First-principles data

When the band of the bend of CH bonded to two C and Ru (mixed with the C-C stretch of CH bonded to two C and Ru; the highest in wavenumber of 6 such; 2 modes per cell) at the reacting site after the step RuCp2 → C10H9Ru* + H* (RuCp2 dissociates at a C-H bond of a ring) on clean (0001) surface of ruthenium (A_cell = 1.0 nm²) is calculated with DFT (PBEsol) (remark: not checked against measurements; the product may have lower forms), the IR intensity per cell with the field normal to the surface is 0.5 km/mol.
When an O atom (bonded to 1 In, 1 Ga and 2 Zn; 3.45 Å from the defect) at an O vacancy with one H 2.3 Å away (charge -1; as H on metal; the missing O was bonded to 3 In and 1 Ga; the metals nearest to the vacant site are Ga at 1.8 Å, In at 2.1 Å, In at 2.3 Å, In at 2.7 Å and Zn at 3.0 Å) in amorphous In-Ga-Zn-O (In:Ga:Zn = 3:1:2) is calculated with DFT (r2SCAN) (remark: not checked against measurements; a learned potential made the glass; the structure isn't a minimum in HSE06; it may ionize in a larger cell; metals trap two of the electrons, and in HSE06 such forms are almost never as stable as charge +1; without the cell's charged background, about 0.2 eV higher per unit of positive charge; with the core hole its sign may differ), the initial-state O 1s binding energy relative to the average for oxygen in the defect-free film is -0.41 eV and the initial-state oxygen 1s core-electron binding energy minus that of the same atom without the defect is -0.21 eV.